- BaSc2Bi2O (P4/mmm, tetragonal): r²SCAN+rVV10 compression modulus 59 GPa
- V6RhSi (Pm-3): r²SCAN+rVV10 compression modulus 223 GPa
- Ra2MnTiO5 (Ima2, orthorhombic): r²SCAN+U compression modulus 76 GPa
- Li4Ca3Ge2N6 (C2/m, monoclinic): DFT-r2SCAN compression modulus 97 GPa
- Mn7F16 (C2/m, monoclinic): DFT-r2SCAN compression modulus 65 GPa
- ScHf2Sb (P4_2/mmc, tetragonal): DFT-r2SCAN compression modulus 101 GPa
- NaCrSe2 (R-3m, rhombohedral): DFT-r2SCAN compression modulus 53 GPa
- Hf2CuSi2 (C2/m, monoclinic): DFT-r2SCAN compression modulus 163 GPa
- melilite-type Y2Be2SiO7: DFT-r2SCAN compression modulus 173 GPa
- PbIn2S4 (Pnma, orthorhombic): r²SCAN+rVV10 compression modulus 70 GPa
- K2MgTe2 (Ibam, orthorhombic): r²SCAN+rVV10 compression modulus 19 GPa
- Na2Zn3Al (R-3m): DFT-r2SCAN compression modulus 44 GPa
- Sr3GaWO7 (I4mm, tetragonal): r²SCAN+U compression modulus 132 GPa
- Sr4InO5 (I4, tetragonal): r²SCAN+rVV10 compression modulus 94 GPa
- 2H-barium nickelate (P6_3/mmc, hexagonal): DFT-r2SCAN compression modulus 99 GPa
- Sc7Pt2Te2 (Imm2, orthorhombic): r²SCAN+rVV10 compression modulus 86 GPa
- Ba2InO3Cl (P4/nmm, tetragonal): r²SCAN+rVV10 compression modulus 78 GPa
- VW3 (Immm, orthorhombic): DFT-r2SCAN compression modulus 289 GPa
- Cs2HfTe3 (C2/c, monoclinic): DFT-r2SCAN compression modulus 16 GPa
- monoclinic barium bismuthate (C2/m, monoclinic): DFT-r2SCAN compression modulus 119 GPa [observed: bulk modulus 157 GPa (high-pressure X-ray diffraction)]
- Nd3Ag4Sn4 (Immm, orthorhombic): DFT-r2SCAN compression modulus 78 GPa
- Zr2Se (P6_3/mmc, hexagonal): DFT-r2SCAN compression modulus 112 GPa
- Li4La3Sb4 (Immm, orthorhombic): r²SCAN+rVV10 compression modulus 49 GPa
- Mg6RhAg5 (Immm, orthorhombic): DFT-r2SCAN compression modulus 77 GPa